{"compound": "beta-Si3N4", "space_group": "P63/m", "system": "Ge on Si's site next to interstitial H, charge 0, spin 1/2, about Cs symmetry, nucleus: Si with 4 N at 1.71 to 1.74 Å, 2.91 Å from the atom with the most spin, mean of 2 alike", "method": "r²SCAN on HSE06 geometries", "remark": "this charge is never the stable one; the isotropic part lacks core polarization", "isotropic ²⁹Si hyperfine coupling a [MHz]": 5.02, "axial ²⁹Si hyperfine coupling b (A∥ = a + 2b) [MHz]": -0.50}
{"compound": "c-Si", "system": "point defect Ti_{Si}, charge -1, spin 1/2, about D2d symmetry, nucleus: Si with 4 Si at 2.34 to 2.36 Å, 5.98 Å from the atom with the most spin, mean of 8 alike", "method": "HSE06", "remark": "sensitive to the k-mesh; the isotropic part lacks core polarization", "isotropic ²⁹Si hyperfine coupling a [MHz]": 1.06, "axial ²⁹Si hyperfine coupling b (A∥ = a + 2b) [MHz]": -0.10}
{"compound": "ZrSiO4", "space_group": "I41/amd", "system": "vacancy of O, charge -1, spin 1/2, about Cs symmetry, nucleus: Si with 3 O at 1.68 to 1.69 Å, 3.25 Å from the atom with the most spin", "method": "r²SCAN on HSE06 geometries", "remark": "the isotropic part lacks core polarization", "isotropic ²⁹Si hyperfine coupling a [MHz]": 47.3, "axial ²⁹Si hyperfine coupling b (A∥ = a + 2b) [MHz]": -3.25}
{"compound": "4H-SiC", "space_group": "P63mc", "system": "B on C's site next to O on C's site, 4H polytype, charge 0, spin 1/2, on the hexagonal site of C and the quasi-cubic site of C, about Cs symmetry, nucleus: Si with 4 C at 1.86 to 1.89 Å, 2.9 Å from the atom with the most spin, mean of 2 alike", "method": "HSE06", "remark": "the isotropic part lacks core polarization", "isotropic ²⁹Si hyperfine coupling a [MHz]": -41.2, "axial ²⁹Si hyperfine coupling b (A∥ = a + 2b) [MHz]": -1.99}
{"compound": "beta-Ga2O3", "space_group": "C2/m", "system": "Si on Ga's site next to a vacancy of Ga, charge -1, spin 1/2, on the Ga site with 4 O at a mean 1.84 Å and the Ga site with 4 O at a mean 1.84 Å, about Cs symmetry, nucleus: Si with 6 O at 1.74 to 1.86 Å, part of the defect, 3.82 Å from the atom with the most spin", "method": "HSE06", "remark": "this charge is never the stable one; the isotropic part lacks core polarization", "isotropic ²⁹Si hyperfine coupling a [MHz]": 0.80, "axial ²⁹Si hyperfine coupling b (A∥ = a + 2b) [MHz]": -0.28}
{"compound": "low quartz (SiO₂)", "system": "Ge_{Si}-C_{Si}, charge -1, spin 1/2, about C1 symmetry, nucleus: Si with 4 O at 1.58 to 1.63 Å, 3.25 Å from the atom with the most spin", "method": "HSE06", "remark": "this charge is never the stable one; the isotropic part lacks core polarization", "isotropic ²⁹Si hyperfine coupling a [MHz]": -28.9, "axial ²⁹Si hyperfine coupling b (A∥ = a + 2b) [MHz]": -1.44}
{"compound": "zinc-blende SiGe", "system": "point defect V_{Si}, an ordered alloy, charge +1, spin 1/2, about C3v symmetry, nucleus: Si with 4 Ge at 2.40 to 2.41 Å, 6.11 Å from the atom with the most spin, mean of 3 alike", "method": "PBEsol on HSE06 geometries", "remark": "sensitive to the k-mesh; the isotropic part lacks core polarization", "isotropic ²⁹Si hyperfine coupling a [MHz]": -11.9, "axial ²⁹Si hyperfine coupling b (A∥ = a + 2b) [MHz]": -2.05}
{"compound": "sinoite (Si₂N₂O)", "system": "V_{Si}-V_{N}, charge +1, spin 1, about C1 symmetry, nucleus: Si with 1 O at 1.62 Å and 3 N at 1.72 to 1.74 Å, 1.72 Å from the atom with the most spin, mean of 2 alike", "method": "r²SCAN on HSE06 geometries", "remark": "the isotropic part lacks core polarization", "isotropic ²⁹Si hyperfine coupling a [MHz]": 16.5, "axial ²⁹Si hyperfine coupling b (A∥ = a + 2b) [MHz]": -0.27}
{"compound": "o-HfO₂", "space_group": "#29", "system": "point defect Si_{Hf}, charge +1, spin 1/2, about C1 symmetry, nucleus: Si with 6 O at 1.78 to 1.87 Å, part of the defect, 1.78 Å from the atom with the most spin", "method": "DD-PBE0 on HSE06 geometries", "remark": "the electron may be partly the host's own; the isotropic part lacks core polarization", "isotropic ²⁹Si hyperfine coupling a [MHz]": 31.2, "axial ²⁹Si hyperfine coupling b (A∥ = a + 2b) [MHz]": -0.58}
{"compound": "HfSiO₄", "space_group": "#141", "system": "point defect Si_{Hf}, charge -1, spin 1/2, about C1 symmetry, nucleus: Si with 3 O at 1.74 to 1.78 Å, part of the defect and with the most spin", "method": "HSE06", "remark": "the isotropic part lacks core polarization", "isotropic ²⁹Si hyperfine coupling a [MHz]": -2627, "axial ²⁹Si hyperfine coupling b (A∥ = a + 2b) [MHz]": -48.8}